F-terminated amorphous SiO2 (4.1 F nm⁻²), N atom (in C8H24MoN4; bonded to 2 C and Mo; one of 3 alike) of reacted Mo(NMe2)4 (inserted into a surface Si-O bond), coverage 0.69 per nm²
functional: PBEsol ΔSCF on r2SCAN+rVV10 geometries
remark: its lab check passed, but had no case like this; one small patch, and a learned potential made the glass; the surface is metastable, as it has a lower form; other products may be lower
N 1s binding energy (referenced to the vacuum level of the adsorbate-free surface, calibrated to one measured line): 403.34 eV

bare TiN (100) substrate, N atom (in C9H24N3Zr; bonded to 2 C and Zr) of the adsorbed product of the step Zr(NEtMe)4 → Zr(NEtMe)3* + NEtMe*, coverage 0.86 per nm²
functional: r2SCAN ΔSCF on r2SCAN+rVV10 geometries
remark: its lab check passed, but had no case like this; the product may have lower forms; the hole is probably overscreened in this small cell
N 1s BE (vs. EF, one-point calibration to experiment): 398.85 eV
XPS chemical shift of N 1s from the substrate component: 1.63 eV
ΔBE_final(N 1s) vs. substrate peak: 1.18 eV

(0001) surface of β-Si3N4 with NH2 and NH coverages of 6.0 and 6.0 nm⁻², surface N atom (bonded to 2 H and Si, and to Zr of the adsorbate; 0.1 Å above the adsorbate-free surface's top heavy atom) beside the adsorbed product of the step N-Zr(NEtMe)3* + NH3 → N-Zr(NH2)(NEtMe)2* + HNEtMe (earlier: Zr(NEtMe)4 binds at N-H and loses NEtMe as HNEtMe), coverage 0.67 per nm²
functional: r2SCAN ΔSCF on r2SCAN+rVV10 geometries
remark: its lab check passed, but had no case like this; the product may have lower forms
N 1s binding energy (referenced to the vacuum level of the adsorbate-free surface, calibrated to one measured line): 402.56 eV
XPS chemical shift of N 1s from the substrate component: 2.14 eV
ΔBE_initial(N 1s) vs. substrate peak: 1.40 eV
ΔBE_final(N 1s) vs. substrate peak: 0.74 eV

aminated (001) surface of monoclinic HfO2 with 3.8 bridging NH2 and 3.8 bridging OH groups per nm², surface N atom (bonded to 2 H and Hf, and to C of the adsorbate; 0.7 Å above the adsorbate-free surface's top heavy atom) beside intact adsorbed hexafluoroacetylacetone (enol), coverage 0.95 per nm²
functional: PBEsol ΔSCF on r2SCAN+rVV10 geometries
remark: its lab check passed, but had no case like this; the surface is metastable, as it has a lower form; at best metastable, as a reacted form is lower; a bond of the surface opens
N 1s binding energy (referenced to the vacuum level of the adsorbate-free surface, calibrated to one measured line): 404.20 eV